First-principles data

| Crystal | Space group | System | Theory | Formation energy from the elements [eV per atom] |
|---|---|---|---|---|
| Ca2GaGeN | P21/m, monoclinic | - | r²SCAN+rVV10 | -0.88 |
| Ba2TiOF6 | C2/m, monoclinic | - | r²SCAN+U+rVV10 | -3.94 |
| erbium dititanate | Fd-3m, cubic | - | DFT (r2SCAN) | -3.68 |
| Nb2NiSi2 | C2/m, monoclinic | - | DFT (r2SCAN) | -0.74 |
| Hf2GeN | P63/mmc, hexagonal | - | DFT (r2SCAN) | -1.19 |
| Sc3Ge4 | Cmcm, orthorhombic | - | DFT-PBEsol | -0.78 |
| osmium tetraphosphide | P21/c, monoclinic | - | DFT (r2SCAN) | -0.45 |
| CsCuZrSe3 | Cmcm, orthorhombic | - | DFT (r2SCAN) | -1.34 |
| CuGa2AsTe2 | Cmc21 | - | r²SCAN+rVV10 | -0.26 |
| LiSrAs | Pnma, orthorhombic | - | vdW-DF-cx | -1.08 |
| Sc5Co4Ag | P4/mmm, tetragonal | spin polarisation off | DFT (r2SCAN) | -0.24 |
| SrGa2B2O7 | Cmcm, orthorhombic | - | DFT (r2SCAN) | -2.57 |
| 2H-barium nickel trioxide | P63/mmc, hexagonal | - | r²SCAN+U | -1.88 |
| Fe6SiB2 | Immm | - | DFT (r2SCAN) | -0.18 |
| Ba5Cr5O14 | P-3m1, trigonal | - | r²SCAN+U | -2.68 |
| K2Ca2Ge2O7 | P-31m, trigonal | - | DFT (r2SCAN) | -2.40 |
| hexagonal Laves phase ReBe2 | - | - | DFT (r2SCAN) | -0.41 |
| CsPd4Sb12 | Im-3, cubic | - | DFT (r2SCAN) | -0.30 |
| Ru2Zn3Sn2 | Pnma | - | r²SCAN+rVV10 | -0.20 |
| Cs2ZnZrSe4 | Fddd, orthorhombic | - | r²SCAN+rVV10 | -1.40 |
| vanadium diphosphide | C2/m, monoclinic | - | DFT (r2SCAN) | -0.66 |
| Ba2CdS3 | Pnma, orthorhombic | - | r²SCAN+rVV10 | -1.93 |
| In11S16 | P-4m2, tetragonal | - | r²SCAN+rVV10 | -0.75 |
| LiBaP | P63/mmc | - | hybrid DFT (HSE06) | -1.05 |